| formula | symmetry | functional | bulk modulus [GPa] | experiment |
|---|---|---|---|---|
| Ni8 Pd1 Pt2 | C2/m | SevenNet-0 (machine-learned potential) | 241 | - |
| Al2 Rh1 | Fm-3m | PBEsol | 134 | - |
| Cu2 La2 S5 | P4_2/m | PET-OMat-S (machine-learned potential) | 65 | - |
| Al4 Fe1 Ti3 | P4/mmm | MACE-MPA-0 (machine-learned potential) | 132 | - |
| As3 B7 Sb4 | R3 | PET-MAD-S 1.6 (machine-learned potential) | 116 | - |
| Cd1 V8 | I4/mmm | PET-MAD-S 1.6 (machine-learned potential) | 145 | - |
| D022 TiAl3 | I4/mmm | PBEsol | 112 | bulk modulus = 105.6 GPa (tI8, polycrystal, average of single-crystal constants) |
| Ag1 Ta3 | Pm-3n | PET-MAD-S 1.6 (machine-learned potential) | 174 | - |